- Ca7CuO16Sr8 (P1, triclinic): DFT-r2SCAN modulus of rigidity 59 GPa, E-modulus 148 GPa
- Sc3Ni7B2 (P63/mmc), (0001) surface, no spin: DFT-r2SCAN surface energy γ 2.2 J/m²
- zinc indium telluride (ZnIn2Te4) (I-4, tetragonal): r2SCAN+rVV10 bulk modulus B 32 GPa
- Ce4O9Pd (Fmmm, orthorhombic): DFT-r2SCAN modulus of rigidity 69 GPa, E-modulus 183 GPa
- Ga2O4Si (Pna2_1, orthorhombic): DFT-r2SCAN magnetic moment 0.0 μB/atom
- RbCa2La2BiFe2TiO12 (P-1): DFT-r2SCAN density 5.66 g cm⁻³, energy above the convex hull of competing phases 27 meV/atom, cohesive energy Ec 5.72 eV/atom
- Dy5In2Ir2Sc3 (F-43m, cubic): DFT-PBEsol modulus of rigidity 33 GPa, E-modulus 86 GPa
- Ag6Al5BO24Si6 (P1, triclinic): DFT-r2SCAN (remark: no self-trapped carrier was found) self-trapping energy of the electron polaron 0.00 eV